First-principles data

According to DFT (r2SCAN), Ru substituting for Mo in γ-MoC in P-6m2 (1 in 18) has a lattice constant a of 2.907 Å, a lattice constant c of 2.813 Å, a mean distance from the doped site to its 6 nearest neighbours of 2.182 Å and a change in volume per atom of -0.426 %.

At the TM level, a Pb substitutional on Ni in ε-FeSi-type NiSi (dopant: Pb, 25%) shows a density of states within about 0.4 eV of the Fermi level of 0.511 states/eV per atom.